DFT results

formula	symmetry	theory	result
Ir5Fe	Amm2	r2SCAN	elastic stiffness constant C11 589 GPa; elastic stiffness constant C12 206 GPa; elastic stiffness constant C13 218 GPa; elastic stiffness constant C22 580 GPa; elastic stiffness constant C23 203 GPa; elastic stiffness constant C33 553 GPa
YLa2SrS4	P2/m	r2SCAN	elastic stiffness constant C44 65.6 GPa; elastic stiffness constant C55 65.6 GPa; elastic stiffness constant C66 47.3 GPa; elastic stiffness constant C15 -25.3 GPa; elastic stiffness constant C25 26.1 GPa; elastic stiffness constant C35 -1.1 GPa
Ga2AgTi	P4/mmm	r2SCAN	elastic stiffness constant C11 174 GPa; elastic stiffness constant C12 91.5 GPa; elastic stiffness constant C13 86.2 GPa; elastic stiffness constant C33 180 GPa; elastic stiffness constant C44 61.6 GPa; elastic stiffness constant C66 69.6 GPa
C12H12N2O3	P-1	r2SCAN+rVV10	elastic stiffness constant C11 42.1 GPa; elastic stiffness constant C12 11.2 GPa; elastic stiffness constant C13 15.5 GPa; elastic stiffness constant C22 16.2 GPa; elastic stiffness constant C23 7.9 GPa; elastic stiffness constant C33 38.2 GPa
NiY2Si	P21/m	r2SCAN	elastic stiffness constant C11 125 GPa; elastic stiffness constant C12 55.4 GPa; elastic stiffness constant C13 47.4 GPa; elastic stiffness constant C22 137 GPa; elastic stiffness constant C23 71.2 GPa; elastic stiffness constant C33 128 GPa
CrZr4	I4/m	r2SCAN	elastic stiffness constant C16 23.8 GPa
Na2Mg(SO3)2·2H2O	P-1	r2SCAN+rVV10	elastic stiffness constant C24 -11.9 GPa; elastic stiffness constant C25 1.8 GPa; elastic stiffness constant C26 3.0 GPa; elastic stiffness constant C34 -23.0 GPa; elastic stiffness constant C35 1.7 GPa; elastic stiffness constant C36 0.2 GPa
Au2AgCu2Pd2	C2/m	r2SCAN	elastic stiffness constant C44 63.5 GPa; elastic stiffness constant C55 40.2 GPa; elastic stiffness constant C66 43.8 GPa; elastic stiffness constant C15 -17.5 GPa; elastic stiffness constant C25 -8.4 GPa; elastic stiffness constant C35 30.7 GPa
IrScBiO6	P-31c	r2SCAN	elastic stiffness constant C11 233 GPa; elastic stiffness constant C12 104 GPa; elastic stiffness constant C13 89.5 GPa; elastic stiffness constant C33 137 GPa; elastic stiffness constant C44 74.3 GPa; elastic stiffness constant C15 15.0 GPa
Bi3AgBa2	Pmm2	r2SCAN+rVV10	elastic stiffness constant C11 42.2 GPa; elastic stiffness constant C12 18.6 GPa; elastic stiffness constant C13 16.7 GPa; elastic stiffness constant C22 69.6 GPa; elastic stiffness constant C23 45.6 GPa; elastic stiffness constant C33 70.9 GPa
VTi2	Cmmm	r2SCAN	elastic stiffness constant C44 62.7 GPa; elastic stiffness constant C55 34.5 GPa; elastic stiffness constant C66 32.8 GPa
NiIr	C2/m	r2SCAN	elastic stiffness constant C44 141 GPa; elastic stiffness constant C55 133 GPa; elastic stiffness constant C66 111 GPa; elastic stiffness constant C15 53.5 GPa; elastic stiffness constant C25 -4.8 GPa; elastic stiffness constant C35 -29.9 GPa
SeF4	P212121	r2SCAN+rVV10	elastic stiffness constant C11 13.6 GPa; elastic stiffness constant C12 9.9 GPa; elastic stiffness constant C13 11.8 GPa; elastic stiffness constant C22 17.7 GPa; elastic stiffness constant C23 14.5 GPa; elastic stiffness constant C33 26.6 GPa
IrAlMnO6	P-31c	r2SCAN+U	elastic stiffness constant C11 352 GPa; elastic stiffness constant C12 107 GPa; elastic stiffness constant C13 91.4 GPa; elastic stiffness constant C33 226 GPa; elastic stiffness constant C44 108 GPa; elastic stiffness constant C15 -33.8 GPa
NdPd2Ge	Pnma	r2SCAN	elastic stiffness constant C44 27.2 GPa; elastic stiffness constant C55 49.9 GPa; elastic stiffness constant C66 40.1 GPa
Rh4InS8	F-43m	r2SCAN	elastic stiffness constant C11 97.1 GPa; elastic stiffness constant C12 69.2 GPa; elastic stiffness constant C44 29.7 GPa
Ag3SF	C2/m	r2SCAN	elastic stiffness constant C46 -3.6 GPa
TiSc2B6	P6/mmm	r2SCAN	elastic stiffness constant C11 564 GPa; elastic stiffness constant C12 45.2 GPa; elastic stiffness constant C13 79.1 GPa; elastic stiffness constant C33 407 GPa; elastic stiffness constant C44 214 GPa
Ga2SrO4	P21/c	r2SCAN	elastic stiffness constant C11 124 GPa; elastic stiffness constant C12 56.9 GPa; elastic stiffness constant C13 58.0 GPa; elastic stiffness constant C22 182 GPa; elastic stiffness constant C23 68.7 GPa; elastic stiffness constant C33 157 GPa
La2AlGe2	C2/c	r2SCAN	elastic stiffness constant C46 -5.3 GPa
Mn2Sc2GeSiC	Cm	r2SCAN	elastic stiffness constant C11 186 GPa; elastic stiffness constant C12 62.9 GPa; elastic stiffness constant C13 46.5 GPa; elastic stiffness constant C22 162 GPa; elastic stiffness constant C23 97.2 GPa; elastic stiffness constant C33 189 GPa
Zn11PtY	C2/m	r2SCAN	elastic stiffness constant C11 144 GPa; elastic stiffness constant C12 78.8 GPa; elastic stiffness constant C13 77.7 GPa; elastic stiffness constant C22 158 GPa; elastic stiffness constant C23 81.9 GPa; elastic stiffness constant C33 160 GPa
CdC2O4·3H2O	P-1	r2SCAN+rVV10	elastic stiffness constant C24 -3.7 GPa; elastic stiffness constant C25 6.4 GPa; elastic stiffness constant C26 -2.8 GPa; elastic stiffness constant C34 -2.1 GPa; elastic stiffness constant C35 7.5 GPa; elastic stiffness constant C36 -4.3 GPa
C16H20Cl2FeMnN6O2	P-1	r2SCAN+rVV10	elastic stiffness constant C45 -2.4 GPa; elastic stiffness constant C46 2.7 GPa; elastic stiffness constant C56 -0.2 GPa